Calculated properties

- CoNiCu2 (space group P3m1, #156), -0.8% biaxial strain parallel to (0001): PBEsol net magnetization 0.5 μ_B/atom
- Gd3FeSi3 (space group C2/m, #12): PBE+U net magnetization 3.2 μ_B/atom
- CrTaN2 (space group R-3m): PBEsol net magnetization 0.4 μ_B/atom
- Mn5O8 (space group C2/m, #12): LDA net magnetization 0.1 μ_B/atom
- RhCoIr2 (space group C2/m, #12): PBEsol (remark: not the ground state) net magnetization 0.5 μ_B/atom
- Fe3Al (space group Fm-3m, #225), external pressure of 2.5 GPa: WC net magnetization 1.4 μ_B/atom [observed: Fe3Al (Fm-3m) at ambient pressure: saturation moment per atom 1.3 μB]
- CrPS4, two-dimensional structure, strained +0.5% along both in-plane axes: PBEsol net magnetization 0.5 μ_B/atom
- Sr2GeMnO6 (space group P-3m1, #164), same cell size and shape as Sr2PbMnO6: PBE net magnetization 0.3 μ_B/atom